Calculated properties

Calculations on a missing N atom near the SiO₂-on-Si₃N₄ interface (d = 2.4 Å from interface 2 into a-Si₃N₄, local coordination 3 × Si) with hybrid DFT (HSE06) (remark: one site in one model; this method missed its lab check) yield a 29Si isotropic hyperfine interaction at the main spin-bearing atom, charge state 0 of -776.0 MHz.
With hybrid DFT (HSE06), we obtain for oxygen vacancy near the interface of silicon (001) with HfO₂ (in amorphous HfO₂, 0.3 Å from interface 1 (HfO₂ on the top Si(001) surface), site bonded to 1 Hf and 2 Si) (remark: one site in one model; this method missed its lab check) a 29Si isotropic hyperfine interaction at the main spin-bearing atom, charge state +1 of -291.1 MHz.
Calculations on interstitial H near the interface of nitrided SiO2 on the polar faces of 4H-SiC (1.1 Å into the amorphous SiO2 from interface 1, the Si face, (0001), of 4H-SiC against nitrided SiO2, bonded to 1 C at charge +2, bonded to 1 Si at charge -1) with hybrid DFT (HSE06) (remark: one site in one model; this method missed its lab check) yield a 29Si isotropic hyperfine interaction at the main spin-bearing atom, charge state 0 of -504.4 MHz.
With hybrid DFT (HSE06), we obtain for a Si vacancy near the interface of Si4O5N2 on Si(001) (1.8 Å into the Si from interface 2, at a site bonded to 4 Si) (remark: one site in one model; this method missed its lab check) a 29Si isotropic hyperfine interaction at the main spin-bearing atom, charge state -1 of -402.5 MHz.
Calculations on O-vacancy defect near the interface of an amorphous SiO₂ film on amorphous InGaZnO₄ (d = 4.3 Å from interface 2 into a-SiO₂, local coordination 2 × Si) with hybrid DFT (HSE06) (remark: one site in one model; this method missed its lab check) yield a 29Si isotropic hyperfine interaction at the main spin-bearing atom, charge state +1 of -1061.0 MHz.
Calculations on a vacant Si site near the SiO₂/Si(001) interface (structural model 3) (Δz = 2.0 Å into Si from interface 2, site with coordination 4 (all Si)) with hybrid DFT (HSE06) (remark: one site in one model; this method missed its lab check) yield a 29Si isotropic hyperfine interaction at the main spin-bearing atom, charge state +1 of -246.9 MHz.
With hybrid DFT (HSE06), we obtain for a Si dangling bond (backed by two Si and one O) near the interface of La-doped HfO2/SiO2 on Si(001) (0.4 Å into the Si from interface 4, the lower (001) face of Si against SiO2) (remark: one site in one model; this method missed its lab check) a 29Si isotropic hyperfine interaction at the main spin-bearing atom, charge state 0 of -483.0 MHz.
With hybrid DFT (HSE06), we obtain for H_i close to the Si(001)–Si₃N₄ boundary (bonded to 1 N (charge +1) or 1 Si (charge -1), 0.3 Å into Si from interface 2) (remark: one site in one model; the H stays a proton, with its electrons on the stack's own atoms; this method missed its lab check) a 29Si isotropic hyperfine interaction at the main spin-bearing atom, charge state 0 of -335.8 MHz.
With hybrid DFT (HSE06), we obtain for an N vacancy near the interface of Si2N2O on Si(001) (1.7 Å into the amorphous Si2N2O from interface 2, at a site bonded to 3 Si) (remark: one site in one model; this method missed its lab check) a 29Si isotropic hyperfine interaction at the main spin-bearing atom, charge state 0 of -970.7 MHz.
Calculations on a vacant N site near the interface of Si₃N₄ on both polar faces of GaN (a-Si₃N₄/GaN(000-1) N-face, interface 2, 4.0 Å into the a-Si₃N₄, site bonded to 3 Si) with hybrid DFT (HSE06) (remark: one site in one model; this method missed its lab check) yield a 29Si isotropic hyperfine interaction at the main spin-bearing atom, charge state 0 of -567.5 MHz.
Calculations on O vacancy with 2 added H atoms near the monoclinic HfO₂(001)/amorphous SiO₂ interface (interface 2, 0.5 Å deep in the monoclinic HfO₂) with hybrid DFT (HSE06) (remark: one site in one model; the passivant doesn't stay bonded at the defect; this method missed its lab check) yield a 29Si isotropic hyperfine interaction at the main spin-bearing atom, charge state +3 of -1391.2 MHz.
With hybrid DFT (HSE06), we obtain for O-vacancy defect near the interface of an amorphous Al₂O₃ film on amorphous SiO₂ (d = 5.9 Å from interface 2 into a-SiO₂, local coordination 2 × Si) (remark: one site in one model; this method missed its lab check) a 29Si isotropic hyperfine interaction at the main spin-bearing atom, charge state +1 of -1139.3 MHz.